Simulation summary

Compound & Space group & System & Method & Remark & Result \\
\hline
cubic RuW & Pm$\bar{3}$m, no. 221 & - & PBEsol+DMFT & - & maximum long-time d-shell magnetic moment in the paramagnetic phase 0.370 Bohr magnetons; largest instantaneous d-shell moment m$_{inst}$ 1.564 Bohr magnetons; ratio of the quasiparticle effective mass to the band mass 1.284 \\
cubic GaZnCoIr & F$\bar{4}$3m, no. 216 & - & PBEsol+DMFT & - & maximum long-time d-shell magnetic moment in the paramagnetic phase 0.247 Bohr magnetons; largest instantaneous d-shell moment m$_{inst}$ 1.402 Bohr magnetons; ratio of the quasiparticle effective mass to the band mass 1.441 \\
LaRuCo2 & C2/m & - & PBEsol+DMFT & - & maximum long-time d-shell magnetic moment in the paramagnetic phase 0.652 Bohr magnetons; largest instantaneous d-shell moment m$_{inst}$ 1.583 Bohr magnetons; ratio of the quasiparticle effective mass to the band mass 1.886 \\
trigonal PtZrVS$_{6}$ & P3m1, no. 156 & - & PBEsol+DMFT & - & maximum long-time d-shell magnetic moment in the paramagnetic phase 1.112 Bohr magnetons; largest instantaneous d-shell moment m$_{inst}$ 1.984 Bohr magnetons; ratio of the quasiparticle effective mass to the band mass 1.996 \\
monoclinic sodium dititanate (Na$_{2}$Ti$_{2}$O$_{5}$) & C2/m, no. 12 & - & PBEsol+DMFT & - & maximum long-time d-shell magnetic moment in the paramagnetic phase 0.000 Bohr magnetons; largest instantaneous d-shell moment m$_{inst}$ 1.209 Bohr magnetons \\
HfTiSe2Te2 & P3m1 & +1% biaxial strain in the (0001) plane & PBEsol+DMFT & - & maximum long-time d-shell magnetic moment in the paramagnetic phase 0.105 Bohr magnetons; largest instantaneous d-shell moment m$_{inst}$ 1.487 Bohr magnetons; ratio of the quasiparticle effective mass to the band mass 1.117 \\
RhSn2 & I4/mcm & -1% biaxial strain in the (001) plane & PBEsol+DMFT & - & maximum long-time d-shell magnetic moment in the paramagnetic phase 0.054 Bohr magnetons; largest instantaneous d-shell moment m$_{inst}$ 1.149 Bohr magnetons; ratio of the quasiparticle effective mass to the band mass 1.057 \\
tetragonal NiLaGe$_{3}$ & I4mm, no. 107 & - & PBEsol+DMFT & - & maximum long-time d-shell magnetic moment in the paramagnetic phase 0.010 Bohr magnetons; largest instantaneous d-shell moment m$_{inst}$ 0.978 Bohr magnetons; ratio of the quasiparticle effective mass to the band mass 1.052 \\
trigonal Ga$_{2}$Ni$_{3}$Mn & P$\bar{3}$m1, no. 164 & - & PBEsol+DMFT & - & maximum long-time d-shell magnetic moment in the paramagnetic phase 3.504 Bohr magnetons; largest instantaneous d-shell moment m$_{inst}$ 3.662 Bohr magnetons \\
orthorhombic NiSc$_{2}$As & Amm2, no. 38 & - & PBEsol+DMFT & - & maximum long-time d-shell magnetic moment in the paramagnetic phase 0.054 Bohr magnetons; largest instantaneous d-shell moment m$_{inst}$ 1.018 Bohr magnetons; ratio of the quasiparticle effective mass to the band mass 1.069 \\
tetragonal RhTaZr$_{2}$ & P4/mmm, no. 123 & - & PBEsol+DMFT & - & maximum long-time d-shell magnetic moment in the paramagnetic phase 0.029 Bohr magnetons; largest instantaneous d-shell moment m$_{inst}$ 1.219 Bohr magnetons; ratio of the quasiparticle effective mass to the band mass 1.019 \\
Ti6In2ON & Fm-3m & - & PBEsol+DMFT & - & maximum long-time d-shell magnetic moment in the paramagnetic phase 0.361 Bohr magnetons; largest instantaneous d-shell moment m$_{inst}$ 1.645 Bohr magnetons; ratio of the quasiparticle effective mass to the band mass 1.377 \\
TiSe & P63/mmc & - & PBEsol+DMFT & - & maximum long-time d-shell magnetic moment in the paramagnetic phase 0.183 Bohr magnetons; largest instantaneous d-shell moment m$_{inst}$ 1.651 Bohr magnetons; ratio of the quasiparticle effective mass to the band mass 1.284 \\
orthorhombic NiPtCoMn & Pmmm, no. 47 & - & PBEsol+DMFT & - & maximum long-time d-shell magnetic moment in the paramagnetic phase 3.700 Bohr magnetons; largest instantaneous d-shell moment m$_{inst}$ 3.839 Bohr magnetons \\
rhombohedral VCaSb$_{2}$ & R3m, no. 160 & - & PBEsol+DMFT & - & maximum long-time d-shell magnetic moment in the paramagnetic phase 2.197 Bohr magnetons; largest instantaneous d-shell moment m$_{inst}$ 2.692 Bohr magnetons \\
rhombohedral Pt$_{3}$NiCa$_{2}$ & R$\bar{3}$m, no. 166 & - & PBEsol+DMFT & - & maximum long-time d-shell magnetic moment in the paramagnetic phase 0.167 Bohr magnetons; largest instantaneous d-shell moment m$_{inst}$ 1.004 Bohr magnetons; ratio of the quasiparticle effective mass to the band mass 1.273 \\
α-vanadium pentoxide & Pmmn, no. 59 & biaxial ε$_{∥}$ = +3%, (100) plane & PBEsol+DMFT & - & maximum long-time d-shell magnetic moment in the paramagnetic phase 0.000 Bohr magnetons; largest instantaneous d-shell moment m$_{inst}$ 1.465 Bohr magnetons \\
tetragonal potassium tetrachloropalladate(II) (K$_{2}$PdCl$_{4}$) & P4/mmm, no. 123 & - & PBEsol+DMFT & - & maximum long-time d-shell magnetic moment in the paramagnetic phase 0.011 Bohr magnetons; largest instantaneous d-shell moment m$_{inst}$ 0.806 Bohr magnetons \\
trigonal TiScN & P3m1, no. 156 & - & PBEsol+DMFT & - & maximum long-time d-shell magnetic moment in the paramagnetic phase 0.106 Bohr magnetons; largest instantaneous d-shell moment m$_{inst}$ 1.505 Bohr magnetons; ratio of the quasiparticle effective mass to the band mass 1.103 \\
cubic AlWNb$_{2}$ & Fm$\bar{3}$m, no. 225 & - & PBEsol+DMFT & - & maximum long-time d-shell magnetic moment in the paramagnetic phase 0.174 Bohr magnetons; largest instantaneous d-shell moment m$_{inst}$ 1.749 Bohr magnetons; ratio of the quasiparticle effective mass to the band mass 1.116 \\
hexagonal Nb$_{2}$Hf & P$\bar{6}$m2, no. 187 & - & PBEsol+DMFT & - & maximum long-time d-shell magnetic moment in the paramagnetic phase 0.180 Bohr magnetons; largest instantaneous d-shell moment m$_{inst}$ 1.757 Bohr magnetons; ratio of the quasiparticle effective mass to the band mass 1.101 \\
tetragonal NiIrSb & P4/nmm, no. 129 & - & PBEsol+DMFT & - & maximum long-time d-shell magnetic moment in the paramagnetic phase 0.004 Bohr magnetons; largest instantaneous d-shell moment m$_{inst}$ 0.936 Bohr magnetons; ratio of the quasiparticle effective mass to the band mass 1.131 \\
cubic perovskite MoBaO$_{3}$ & - & +3.6% equibiaxial strain in (001), other strain components zero & PBEsol+DMFT & - & maximum long-time d-shell magnetic moment in the paramagnetic phase 0.821 Bohr magnetons; largest instantaneous d-shell moment m$_{inst}$ 1.876 Bohr magnetons; ratio of the quasiparticle effective mass to the band mass 1.865 \\
CrCo2Zn & Fm-3m & - & PBEsol+DMFT & - & maximum long-time d-shell magnetic moment in the paramagnetic phase 1.904 Bohr magnetons; largest instantaneous d-shell moment m$_{inst}$ 2.672 Bohr magnetons; ratio of the quasiparticle effective mass to the band mass 2.842 \\
GeV3C3Sn & Amm2 & - & PBEsol+DMFT & - & maximum long-time d-shell magnetic moment in the paramagnetic phase 0.260 Bohr magnetons; largest instantaneous d-shell moment m$_{inst}$ 1.772 Bohr magnetons; ratio of the quasiparticle effective mass to the band mass 1.219 \\
rhombohedral RuLaBa$_{2}$O$_{6}$ & R$\bar{3}$, no. 148 & -2% axial strain in the [11$\bar{2}$0] direction & PBEsol+DMFT & not the ground state & maximum long-time d-shell magnetic moment in the paramagnetic phase 2.388 Bohr magnetons; largest instantaneous d-shell moment m$_{inst}$ 2.699 Bohr magnetons \\
orthorhombic MoCu$_{3}$N$_{4}$ & Pmn2$_{1}$, no. 31 & - & PBEsol+DMFT & - & maximum long-time d-shell magnetic moment in the paramagnetic phase 0.029 Bohr magnetons; largest instantaneous d-shell moment m$_{inst}$ 0.534 Bohr magnetons; ratio of the quasiparticle effective mass to the band mass 1.018 \\
wolframite-type nickel molybdate & - & biaxial ε$_{∥}$ = -1%, (010) plane & PBEsol+DMFT & not the ground state & maximum long-time d-shell magnetic moment in the paramagnetic phase 1.833 Bohr magnetons; largest instantaneous d-shell moment m$_{inst}$ 1.884 Bohr magnetons \\
Cu2CrS4 & I-42m & - & PBEsol+DMFT & - & maximum long-time d-shell magnetic moment in the paramagnetic phase 0.008 Bohr magnetons; largest instantaneous d-shell moment m$_{inst}$ 1.848 Bohr magnetons \\
tetragonal Pt$_{4}$Fe & I4/m, no. 87 & - & PBEsol+DMFT & - & maximum long-time d-shell magnetic moment in the paramagnetic phase 2.813 Bohr magnetons; largest instantaneous d-shell moment m$_{inst}$ 2.974 Bohr magnetons \\
trigonal MoTaSe$_{3}$Te & P3m1, no. 156 & - & PBEsol+DMFT & - & maximum long-time d-shell magnetic moment in the paramagnetic phase 0.023 Bohr magnetons; largest instantaneous d-shell moment m$_{inst}$ 1.777 Bohr magnetons; ratio of the quasiparticle effective mass to the band mass 1.011 \\
cubic niobium (Nb) & Fd$\bar{3}$m, no. 227 & - & PBEsol+DMFT & - & maximum long-time d-shell magnetic moment in the paramagnetic phase 0.119 Bohr magnetons; largest instantaneous d-shell moment m$_{inst}$ 1.770 Bohr magnetons; ratio of the quasiparticle effective mass to the band mass 1.108 \\